Calculated properties

formula	symmetry	functional	total magnetic moment per atom [μB/atom]
monoclinic CoNi₂B₂	C2/m	r2SCAN meta-GGA	0.0
hexagonal InGe₃N₅	P-6m2	r2SCAN meta-GGA	0.0
rhombohedral MgGeO₃	R3c	r2SCAN meta-GGA	0.0
cubic YFe₅	F-43m	r2SCAN meta-GGA	2.0
hexagonal Y₃NiBSe₇	P6₃	r2SCAN meta-GGA	0.0
hexagonal Be₁₉SiN₁₀S₂	P6₃/mmc	r2SCAN meta-GGA	0.0
triclinic Cu₂Se₃	P-1	r2SCAN+rVV10	0.0
orthorhombic SrSn₂O₅	Pbam	r2SCAN+rVV10	0.0
orthorhombic TaMo₂C₂	Pnma	r2SCAN meta-GGA	0.0
tetragonal Gd₃Nb₄O₃	I4/mmm	r2SCAN meta-GGA	0.0
monoclinic Zn₂InCrS₅	Cm	r2SCAN+rVV10	0.0
rhombohedral YCu₃CrTc₃O₁₂	R-3	r2SCAN+U+rVV10	0.1